Simulation summary

Formula & Symmetry & System & Method & Remark & Result & measured \\
\hline
In6SrZn4 & P-6m2, hexagonal & - & HISS & doubtful & density of states within about 0.4 eV of the Fermi level 0.342 states/eV per atom & - \\
Sr3Ca3Pb10 & C2 & - & GGA-PBEsol & - & density of states within about 0.4 eV of the Fermi level 0.478 states/eV per atom & - \\
Al2IrMn2PtRh2 & P-4m2, tetragonal & ordering with P-4m2 symmetry, 67% of pairs unlike & HSE & - & density of states within about 0.4 eV of the Fermi level 0.142 states/eV per atom; spin polarisation near the Fermi level 22.05 %; largest spin moment on one atom 4.180 μB & - \\
Al2Pu & Cmmm, orthorhombic & - & MS1 & doubtful: the average over energy may be far from the value at the Fermi level itself, and can even change the other way & density of states within about 0.4 eV of the Fermi level 1.779 states/eV per atom & - \\
O6PdSr2Zr & P4/mmm, tetragonal & ordering with P4/mmm symmetry, 33% of pairs unlike & GGA-PBEsol & - & density of states within about 0.4 eV of the Fermi level 0.610 states/eV per atom; energy relative to the Fm-3m order 81.89 meV/atom & - \\
C2Hf3ScTe2 & P-3m1, trigonal & ordering with P-3m1 symmetry, 17% of pairs unlike & rMS-RPBEl & - & density of states within about 0.4 eV of the Fermi level 0.320 states/eV per atom & - \\
Ni5Si & Pmmn & no spin & AM05 & - & density of states within about 0.4 eV of the Fermi level 1.259 states/eV per atom & - \\
ZrTiMo2S8 & P-6m2 & - & GFN1-xTB (tight binding) & doubtful: it relaxed to a cell whose proportions differ from the given one's by over 8% & density of states within about 0.4 eV of the Fermi level 0.389 states/eV per atom & - \\
Al2CoSr & P2_1/m, monoclinic & - & r²SCAN & - & density of states within about 0.4 eV of the Fermi level 0.677 states/eV per atom; shear modulus (Hill average) 39.39 GPa; Young's modulus (Hill average) 96.87 GPa; Poisson's ratio (Hill average) 0.230; longitudinal speed of sound in a polycrystal 5.292 km/s; transverse speed of sound in a polycrystal 3.135 km/s & - \\
Ag3Sc3Se8V & R-3m, rhombohedral & - & GGA-PBEsol & - & density of states within about 0.4 eV of the Fermi level 0.379 states/eV per atom; spin polarisation near the Fermi level 63.47 %; largest spin moment on one atom 1.358 μB & - \\
B2La2N2PdRh & P-4m2, tetragonal & - & r²SCAN & - & density of states within about 0.4 eV of the Fermi level 0.298 states/eV per atom & - \\
Sc6Se4Te & C2/m, monoclinic & fixed Sc6TeS4 cell & r2SCAN+rVV10 & - & density of states within about 0.4 eV of the Fermi level 0.549 states/eV per atom & - \\
Ga4HgInSe8 & P-42m, tetragonal & - & OFR2 & - & density of states within about 0.4 eV of the Fermi level 0.283 states/eV per atom & - \\
Ag2Au2Ti7Zr & I4mm, tetragonal & (001)-plane biaxial strain: +1.5% & GGA-PBEsol & - & density of states within about 0.4 eV of the Fermi level 0.745 states/eV per atom; energy relative to the unstrained cell 1.952 meV/atom; mean in-plane stress, positive in tension 1.336 GPa & - \\
Cd2MgSe5Sn2 & R3m, rhombohedral & ordering with R3m symmetry, 30% of pairs unlike & r²SCAN & - & density of states within about 0.4 eV of the Fermi level 0.044 states/eV per atom; energy relative to the R3m order with 20% unlike pairs 0.142 meV/atom & - \\
NiBi2O6 & P42/mnm & spins alternating (001) planes & BEEF-vdW & - & density of states within about 0.4 eV of the Fermi level 0.356 states/eV per atom; largest spin moment on one atom 1.384 μB & - \\
Mo3S7TaTe & Pm, monoclinic & - & r2SCAN+D3(BJ) & - & density of states within about 0.4 eV of the Fermi level 0.289 states/eV per atom & - \\
NpBi2 & Cmce & - & SCAN+rVV10 & - & density of states within about 0.4 eV of the Fermi level 2.618 states/eV per atom; spin polarisation near the Fermi level 82.45 %; largest spin moment on one atom 3.989 μB & - \\
MnPd7 & R-3m, rhombohedral & - & GGA-PBEsol & - & density of states within about 0.4 eV of the Fermi level 1.262 states/eV per atom; shear modulus (Hill average) 63.07 GPa; Young's modulus (Hill average) 170.7 GPa; elastic constant C11 293.7 GPa; elastic constant C12 153.3 GPa; elastic constant C13 134.6 GPa & - \\
C2MgZr3 & P6_3/mmc, hexagonal & - & DFT-LDA & - & density of states within about 0.4 eV of the Fermi level 0.573 states/eV per atom & - \\
C3Ge4Si6Zr & Imm2, orthorhombic & - & DFT-LDA & - & density of states within about 0.4 eV of the Fermi level 0.286 states/eV per atom & - \\
CrNi & P4/mmm & on the lattice of CrPt & SCAN & - & density of states within about 0.4 eV of the Fermi level 1.160 states/eV per atom; spin polarisation near the Fermi level -8.76 %; largest spin moment on one atom 2.920 μB & - \\
C8Ge7Si & R3m, rhombohedral & - & GFN1-xTB (tight binding) & - & density of states within about 0.4 eV of the Fermi level 0.191 states/eV per atom & - \\
As2B7InP6 & P3m1, trigonal & (0001)-plane biaxial strain: +1.6% & rev-vdW-DF2 & - & density of states within about 0.4 eV of the Fermi level 0.126 states/eV per atom; energy relative to the unstrained cell 7.204 meV/atom; mean in-plane stress, positive in tension 5.232 GPa & - \\
BaLa2O6Sr3 & C2, monoclinic & - & GGA-PBEsol & - & density of states within about 0.4 eV of the Fermi level 0.258 states/eV per atom & - \\
CoPd2 & C2/m, monoclinic & ↑↓↑↓ spin stacking of (010) planes & GGA-PBEsol & - & density of states within about 0.4 eV of the Fermi level 1.308 states/eV per atom; largest spin moment on one atom 2.041 μB; energy relative to the ferromagnetic start 174.8 meV per Co atom & - \\
Mo3S8V & P-6m2, hexagonal & - & rev-vdW-DF2+SOC & - & density of states within about 0.4 eV of the Fermi level 0.179 states/eV per atom; largest spin moment on one atom 0.643 μB; largest orbital moment on one atom, in size 0.001 μB & - \\
Ga3In3PSb5 & Pmm2, orthorhombic & - & PBEsol+SOC & - & density of states within about 0.4 eV of the Fermi level 0.418 states/eV per atom & - \\
C18H12AuS12 & P-1, triclinic & - & optB86b-vdW & - & density of states within about 0.4 eV of the Fermi level 0.125 states/eV per atom & - \\
Chevrel-phase Mo6NpSe8 & - & (0001)-plane biaxial strain: +1% & r²SCAN & - & density of states within about 0.4 eV of the Fermi level 0.420 states/eV per atom; spin polarisation near the Fermi level 24.65 %; largest spin moment on one atom 3.664 μB & - \\
B2 FeCo & Pm-3m & - & HSE & - & density of states within about 0.4 eV of the Fermi level 0.133 states/eV per atom; spin polarisation near the Fermi level 71.83 %; largest spin moment on one atom 3.339 μB & ordered moment 2.9 μB (for Fe) \\
Nb12Ta2Ti & I4/m, tetragonal & - & r²SCAN & - & density of states within about 0.4 eV of the Fermi level 1.381 states/eV per atom & - \\